First-principles data

crystal & space group & functional & remark & hole effective mass (harmonic mean over directions) [m0] \\
\hline
Hg$_3$SnMg$_2$Se$_3$Te$_3$ & Cm, No. 8 & TASK & doubtful & 1.561 \\
AuNa$_3$Te$_2$ & R$\bar{3}$c, No. 167 & BLYP & - & 0.825 \\
AgRbSe & P4/nmm, No. 129 & LDA (VWN) & doubtful: the gap is so narrow that the bands may be inverted & 0.733 \\
GaTlMg$_2$Li$_2$O$_6$ & C2, No. 5 & TASK & - & 1.079 \\
Mg$_2$Ba$_2$As$_2$O & P6$_3$/mmc, No. 194 & r²SCAN & - & 0.372 \\
TiLi$_2$K$_2$S$_4$ & C222, No. 21 & SCAN+rVV10 & - & 1.050 \\
PtNi$_3$Ti$_4$Ge$_4$ & P$\bar{4}$3m, No. 215 & LDA & - & 0.783 \\
MgZnSi2Sb4 & I-4 & HSE & - & 0.163 \\